Calculated properties

When a F interstitial defect in hafnium nitride Hf8N5 (P-4m2, No. 115) is calculated with DFT-r2SCAN, the interstitial fluorine binding energy is 3.03 eV, the V(host + one F atom) − V(host) is 4.0 Å^3 and the net spin moment change of the simulation cell after inserting one fluorine atom is 0.88 Bohr magnetons.
We ran DFT-r2SCAN on a F interstitial defect in La3PbSn6 intermetallic (Cmmm, No. 65) and found that its interstitial fluorine binding energy is 3.61 eV, its V(host + one F atom) − V(host) is 12.9 Å^3 and its net spin moment change of the simulation cell after inserting one fluorine atom is 0.00 Bohr magnetons.
When a F interstitial defect in pyrochlore Ru2Lu2O7 is calculated with DFT-r2SCAN, the interstitial fluorine binding energy is 0.91 eV, the V(host + one F atom) − V(host) is 8.5 Å^3 and the net spin moment change of the simulation cell after inserting one fluorine atom is 1 Bohr magnetons.
When interstitial F in Cu8Ge3 (C2/m) is calculated with DFT-r2SCAN, the interstitial fluorine binding energy is 0.96 eV, the V(host + one F atom) − V(host) is 17.4 Å^3 and the net spin moment change of the simulation cell after inserting one fluorine atom is 0.00 Bohr magnetons.
When a F interstitial defect in niobium iridium germanide NbIrGe (Pnma, No. 62) is calculated with DFT (LDA), the interstitial fluorine binding energy is 0.28 eV, the V(host + one F atom) − V(host) is 9.2 Å^3 and the net spin moment change of the simulation cell after inserting one fluorine atom is 0.00 Bohr magnetons.
We ran DFT-r2SCAN on a F interstitial defect in zirconium aluminum carbide Zr3Al3C (Fd-3m, No. 227) and found that its interstitial fluorine binding energy is 3.43 eV, its V(host + one F atom) − V(host) is 1.4 Å^3 and its net spin moment change of the simulation cell after inserting one fluorine atom is 0.00 Bohr magnetons.
We ran DFT-r2SCAN on interstitial F in Zr3TiN4 (R-3m) and found that its interstitial fluorine binding energy is 0.07 eV, its V(host + one F atom) − V(host) is 11.4 Å^3 and its net spin moment change of the simulation cell after inserting one fluorine atom is 0.00 Bohr magnetons.
When interstitial F in Ti4GaN2 (Cmcm) is calculated with DFT-r2SCAN, the interstitial fluorine binding energy is 2.04 eV, the V(host + one F atom) − V(host) is 8.5 Å^3 and the net spin moment change of the simulation cell after inserting one fluorine atom is 0.00 Bohr magnetons.
We ran DFT-r2SCAN on a F interstitial defect in MnFeCo6 intermetallic (Amm2, No. 38) and found that its interstitial fluorine binding energy is -0.58 eV, its V(host + one F atom) − V(host) is 14.0 Å^3 and its net spin moment change of the simulation cell after inserting one fluorine atom is 0.76 Bohr magnetons.
When a F interstitial defect in titanium nitride Ti6N (P-31m, No. 162) is calculated with DFT-r2SCAN, the interstitial fluorine binding energy is 4.17 eV, the V(host + one F atom) − V(host) is 3.6 Å^3 and the net spin moment change of the simulation cell after inserting one fluorine atom is 0.00 Bohr magnetons.
When a F interstitial defect in gadolinium tungsten oxide Gd2WO6 (P212121, No. 19) is calculated with DFT-r2SCAN, the interstitial fluorine binding energy is 0.87 eV, the V(host + one F atom) − V(host) is 7.8 Å^3 and the net spin moment change of the simulation cell after inserting one fluorine atom is 1 Bohr magnetons.
We ran DFT-r2SCAN on a F interstitial defect in tantalum vanadium carbide TaV3C (Pnma, No. 62) and found that its interstitial fluorine binding energy is 1.23 eV, its V(host + one F atom) − V(host) is 8.7 Å^3 and its net spin moment change of the simulation cell after inserting one fluorine atom is 0.00 Bohr magnetons.
When interstitial F in La3Ni2Cu3 (Cmcm) is calculated with DFT-r2SCAN, the interstitial fluorine binding energy is 5.18 eV, the V(host + one F atom) − V(host) is 4.1 Å^3 and the net spin moment change of the simulation cell after inserting one fluorine atom is 0.00 Bohr magnetons.
We ran DFT-r2SCAN on a F interstitial defect in FeB-type TiSi (Pnma, No. 62) and found that its interstitial fluorine binding energy is 0.62 eV, its V(host + one F atom) − V(host) is 10.6 Å^3 and its net spin moment change of the simulation cell after inserting one fluorine atom is 0.00 Bohr magnetons.
We ran DFT-r2SCAN on interstitial F in GdScO2 (R-3m) (remark: with one O atom pushed out of its site, with the framework broken) and found that its interstitial fluorine binding energy is 5.97 eV.
We ran DFT-r2SCAN on interstitial F in Zr3GeN2 (P63/mmc) and found that its interstitial fluorine binding energy is 2.65 eV, its V(host + one F atom) − V(host) is 8.9 Å^3 and its net spin moment change of the simulation cell after inserting one fluorine atom is 0.00 Bohr magnetons.